{"formula": "amorphous In-Ga-Zn oxide (In:Ga:Zn = 3:1:1)", "case": "O atom (bonded to 2 In, 1 Ga and 1 Zn; 2.73 Å from the defect) at an O vacancy with one H 3.6 Å away (charge -1; as H on metal; the missing O was bonded to 2 In and 1 Zn; the metals nearest to the vacant site are In at 1.6 Å, In at 2.1 Å, In at 2.2 Å, Zn at 2.6 Å and Zn at 3.1 Å)", "xc": "HSE06 on r2SCAN geometries", "remark": "such values missed their lab check; a learned potential made the glass; it may ionize in a larger cell; metals trap two of the electrons, and in HSE06 such forms are almost never as stable as charge +1", "¹⁷O C_Q [MHz]": -2.28}
{"formula": "a-In-Ga-O (cation ratio In:Ga = 1:2)", "case": "O atom (bonded to 2 In and 1 Ga; 2.65 Å from the defect) at an O vacancy holding one H (charge -1; as H on metal; the missing O was bonded to 1 In and 3 Ga; nearest metals Ga at 1.4 Å, Ga at 2.0 Å, Ga at 2.3 Å, In at 3.1 Å and Ga at 3.3 Å)", "xc": "LAK on r2SCAN geometries", "remark": "such values missed their lab check; a learned potential made the glass; metals trap two of the electrons, and in HSE06 such forms are almost never as stable as charge +1", "¹⁷O C_Q [MHz]": -3.79}
{"formula": "amorphous In-Ga-Zn-O (In:Ga:Zn = 5:1:6)", "case": "O atom (bonded to 3 In and 1 Zn at 2.06 to 2.36 Å), undefected host, quenched structure no. 6", "xc": "HSE06 on r2SCAN geometries", "remark": "such values missed their lab check; a learned potential made the glass", "¹⁷O C_Q [MHz]": 4.08}
{"formula": "amorphous In-Ga-Zn-O (In:Ga:Zn = 4:1:1)", "case": "O atom (bonded to 2 In and 1 Ga; 2.87 Å from the defect) at an O vacancy holding two H (charge 0; as two H on metals; the missing O was bonded to 4 In; nearest metals In at 2.1 Å, In at 2.2 Å, In at 2.3 Å, In at 2.4 Å and Ga at 3.2 Å)", "xc": "HSE06 on r2SCAN geometries", "remark": "such values missed their lab check; a learned potential made the glass", "¹⁷O C_Q [MHz]": 6.15}